Calculated properties

compound & symmetry & case & functional & remark & result \\
\hline
V_Ga near the interface of pseudomorphic Al$_{0.5}$Ga$_{0.5}$N on GaN(0001) & - & 4.2 Å into the GaN from interface 2, the N face, (000-1), of GaN against Al0.5Ga0.5N, at a site bonded to 4 N & HISS & one site in one model; shallow levels aren't counted; the defect moves or rebonds away from this site; a broken-symmetry spin state & most stable defect charge state with the Fermi energy at the valence-band maximum of GaN 4 e; most stable defect charge when the Fermi energy is at the bottom of the GaN conduction band -3 e \\
WN & Pm$\bar{3}$m, No. 221 & interstitial Be (Be$_\text{i}$) diffusion & r2SCAN meta-GGA & - & Bader charge of Be in the lowest-energy configuration 1.76 e; Be magnetic moment in the lowest-energy configuration 0 μB; relaxation volume in the lowest-energy state 3.4 Å³; shortest Be–N interatomic distance in the most stable configuration 1.94 Å \\
amorphous Ga-Zn mixed oxide with a molar Ga-to-Zn ratio of 1:1 & - & O atom (neighbours Ga at 1.82 Å (which has 4 O), Ga at 1.83 Å (4 O), Zn at 1.93 Å (4 O)), defect-free, quenched sample 5, 1 eV broadening, energy scale calibrated to ZnO's measured peak & r2SCAN with half a core hole & not checked against measurements; a learned potential made the glass & O K-edge XAS peak cross-section (1st of 2 peaks) 1.13 Mb; O K-edge XAS peak cross-section (peak 2 of 2) 1.48 Mb \\
reaction acac* → CH3C(CH)O* + CH3CO* on Co/Si-terminated CoSi2(110) & - & acac: acetylacetonate & optB88-vdW//rev-vdW-DF2 & not checked against measurements & ΔE of reaction with adsorbates at infinite separation -0.02 eV \\
the aqueous cleavage of the Hf-N bond of HfF3-NH2 (a cluster model of the oxidised surface of a nitride of Hf) by H2O2 (keeping its O-O bond) & - & 3 further explicit waters, etchant at 1 mol/L, a path on which the metal first binds the new group & ωB97M-V/SMD//B3LYP-D4 & this method missed its lab check; the metal has fewer neighbors than in many solids, so may react far more easily than its film; the metal may hold too few waters; ωB97M-V's barriers on metals are below measured ones & Gibbs free energy barrier at 25 °C (largest rise from the reactants or any preceding minimum) 42.3 kJ/mol; log10 of the pseudo-first-order Eyring rate constant per bond in s⁻¹ at 25 °C and 1 mol/L etchant 5.4 \\
otherwise hydrogen-terminated diamond(110) & - & reaction SiH2(g) → SiH2* (addition to dangling bonds; the Si atom bridges the two sites) at two bonded surface atoms (bare C and bare C), 1.07 nm² cell & HSE06-D3(BJ)//r2SCAN+rVV10 & not checked against measurements; a structure isn't fully relaxed & energy of reaction, from isolated reactants to product -3.46 eV \\
InSb (F-43m) with Se on 3.12% of the Sb sites (4.5×10²⁰ cm⁻³) & - & periodic array of neutral dopants, at the undoped r2SCAN+rVV10 lattice, no spin-orbit coupling & HSE06 on r2SCAN geometries & this method missed its lab check & calculated doping-induced band gap change between the host-like band edges -0.127 eV \\
amorphous GeS2 & - & reaction S-S + NH3 → S-NH2 + H-S of one molecule with one S-S bond, at one 2.02 Å bond picked as typical, with the attacked S bonded to 1 S and 1 Ge, and the leaving S to 1 S and 1 Ge at an angle of 105° to the bond & r2SCAN+rVV10 & this method missed its lab check on reaction energies; a learned potential made the glass & Gibbs free energy of reaction at 25 °C with each gas at 1 bar 0.78 eV; Gibbs free energy of reaction at 400 °C with each gas at 1 bar 1.32 eV; Gibbs free energy of reaction at 900 °C with each gas at 1 bar 1.97 eV \\
Nb & Im$\bar{3}$m, No. 229 & Nb-site Au impurity at the screw dislocation (b = 1/2⟨111⟩), Burgers vector 1/2⟨111⟩, line along ⟨111⟩, one defect per 8.5 Å of line & r2SCAN on PBEsol geometries & this method missed its lab check in other metals; only the best place tried, as it's hardly bound or is repelled & defect–dislocation interaction energy, with attraction counted as positive -0.10 eV \\
fourth transition state (TS4) of HF$_2$⁻ attack on the Si-N bond of the silicon nitride model cluster Si(NHSiH$_3$)F$_2$-NHSiH$_3$ in water & - & 3 further explicit waters, etchant at 1 mol/L, associative path; at this point: Si-N breaks and H transfer & ωB97M-V/SMD//B3LYP-D4 & - & WBI of the Si–N bond to the leaving group 0.12; IAO partial charge of the central Si 1.94 e; intrinsic atomic orbital (IAO) charge of the departing nitrogen -0.99 e \\
gaseous GaCl3(NH3) & - & name: amminetrichlorogallium & binary-encounter-Bethe (BEB) theory on G0W0 levels//ωB97X-D3(BJ) & not checked against measurements & total electron-impact ionization cross section at 100 eV 15.4 Å²; total electron-impact ionization cross section at 200 eV 12.3 Å²; total electron-impact ionization cross section at 500 eV 7.39 Å²; total electron-impact ionization cross section at 1000 eV 4.57 Å² \\
amorphous Al3O3N & - & reaction Al-O + NH3 → Al-NH2 + H-O of one molecule with one Al-O bond, at one 1.98 Å bond picked for a low transition state, with the attacked Al bonded to 4 O and 1 N, and the leaving O to 3 Al at angles of 89° and 138° to the bond & r2SCAN on r2SCAN+rVV10 geometries & not checked against measurements; a learned potential made the glass; other bonds change too; the search is unsure in glasses with a metal & pre-reaction complex (PRC) formation energy from the free gas molecule and the empty glass host 0.70 eV \\